{"compound": "two-atom system of uncharged Rh and Sb in free space", "system": "state: lowest found, energy reference: free atoms", "method": "scalar-relativistic ωB97M-V", "remark": "not checked against measurements", "interaction energy (1.4 Å apart) [eV]": 44.06, "interaction energy (1.5 Å apart) [eV]": 27.21, "interaction energy (1.6 Å apart) [eV]": 16.04, "interaction energy (1.8 Å apart) [eV]": 4.276, "interaction energy (2 Å apart) [eV]": -0.214, "interaction energy (2.2 Å apart) [eV]": -1.500}
{"compound": "gaseous Ge(O)H", "system": "name: hydridooxogermanium", "method": "binary-encounter-Bethe (BEB) theory on Hartree-Fock orbitals with an ωB97M-V threshold", "remark": "not checked against measurements; its ionization threshold is unsure", "total electron-impact ionization cross section at 70 eV [Å²]": 4.92, "total electron-impact ionization cross section at 100 eV [Å²]": 4.74, "total electron-impact ionization cross section at 200 eV [Å²]": 3.72, "total electron-impact ionization cross section at 500 eV [Å²]": 2.18, "total electron-impact ionization cross section at 1000 eV [Å²]": 1.32}
{"compound": "wurtzite beryllium oxide", "space_group": "#186", "system": "vacant O lattice site, charge state +2, free-carrier scattering neglected, defect concentration 1 × 10²⁰ cm⁻³, directionally averaged", "method": "r2SCAN + T-matrix and Boltzmann transport", "remark": "this method missed its lab check on dopants that give free carriers; the defect's scattering is probably a little low; a lower structure may have been missed; this charge state may not be the stable one", "reduction of the lattice thermal conductivity at 300 K [%]": 55, "added thermal resistivity at 300 K [m K/kW]": 3.5}
{"compound": "hydrogenated amorphous silicon nitride (SiN:H) with 20% H (modelled as Si44N62H26)", "system": "reaction Si-N + CH3OH → Si-OCH3 + H-N of one molecule with one Si-N bond, at one 1.79 Å bond picked for a low transition state and for a low product, with the attacked Si bonded to 1 H and 3 N, and the leaving N to 1 H and 2 Si at angles of 109° and 136° to the bond", "method": "PBE0-D3(BJ) on r2SCAN+rVV10 geometries", "remark": "the same calculation in r2SCAN+rVV10 missed its lab check on reaction energies; the glass is a bond-switching model; the molecule falls apart with next to no barrier; includes a lasting rearrangement of the glass", "reaction energy (from the free gas and the empty glass, negative if favourable) [eV]": -1.40}
{"compound": "reaction Ir(EtCp)(chd)* + O* → Ir(chd)* + cyclo[C(CH2CH3)(O)CHCHCHCH]* on Ir(111)", "system": "chd: 1,3-cyclohexadiene", "method": "harmonic transition-state theory on optB88-vdW//rev-vdW-DF2", "remark": "the same calculation in rev-vdW-DF2 missed its lab check on barriers; the path may rise further; only an estimate, as no saddle converged", "log10 of the forward rate constant in s⁻¹ (200 °C, per site at unit coverages)": 2.1, "log10 of the forward rate constant in s⁻¹ (300 °C, per site at unit coverages)": 4.1, "log10 of the forward rate constant in s⁻¹ (400 °C, per site at unit coverages)": 5.4, "log10 of the backward rate constant in s⁻¹ (300 °C, per site at unit coverages)": -16.1}
{"compound": "gaseous CH2(SiMe3)2⁺", "system": "doublet, cation of: bis(trimethylsilyl)methane", "method": "ωB97X-D3(BJ)", "Hirshfeld spin population on each Si atom": 0.11, "Hirshfeld spin population on the CH2 group": 0.48}
{"compound": "fluorinated (1̄11) facet of m-HfO₂ (θ_F = 18.3 nm⁻²)", "system": "O atom (bonded to Mo) of intact adsorbed MoO2Cl2, coverage 0.76 × 10¹⁴ cm⁻²", "method": "r2SCAN+rVV10", "remark": "the surface is metastable, as it has a lower form; a bond of the surface opens", "bond length O-Mo [Å]": 1.66, "height above the adsorbate-free surface's top heavy atom [Å]": 1.2}
{"compound": "free-standing Hf₀.₅Zr₀.₅O₂ slab (parent phase: polar orthorhombic Pca21, orientation: (111), cation layers: 3)", "system": "polar axis c, Hf and Zr in alternate planes, in-plane lattice relaxed, with areas as cut, bare", "method": "one-shot HSE06 on r2SCAN+rVV10 orbitals and geometries", "remark": "not checked against measurements; the k-mesh can miss a band edge", "ionisation energy (polarization's positive face) [eV]": 7.03, "ionisation energy (polarization's negative face) [eV]": 8.23, "electron affinity (polarization's positive face) [eV]": 2.04, "electron affinity (polarization's negative face) [eV]": 3.24, "calculated band gap (counting any surface states) [eV]": 5.0}